Computed values

When c-Ge (Fd-3m) at a substitutional Zn doping level of 6.8×10²⁰ cm⁻³ (atomic fraction 1.56%) (neutral dopants on a regular lattice, r2SCAN cell of the dopant-free crystal) is calculated with r2SCAN (remark: not checked against measurements), the calculated shift in band-gap energy when only the dopants' lattice strain is included is 0.001 eV.